Calculated properties

monoclinic Sr2Pt2In [C2/c, no. 15], r2SCAN-relaxed structure, b < c < a
functional: HSE06 + Boltzmann transport with a constant mean free path
remark: the same calculation in r2SCAN missed its lab check; a component's sign depends on the scattering that is assumed
ordinary Hall effect (OHE) coefficient averaged over orientations at 295 K (weak field, negative for electrons): -0.353 ×10⁻¹⁰ m³/C

non-polar orthorhombic Hf0.5Zr0.5O2 (space group Pbcn) doped with 3.12 cat.% Be and charge-balanced by oxygen vacancies on 1.56% of oxygen sites, cell and ions relaxed to zero stress, single Zr16Hf15BeO63 SQS cell
functional: r2SCAN
remark: not checked against measurements
energy relative to the polar orthorhombic Pca2_1 phase: 50.6 meV per formula unit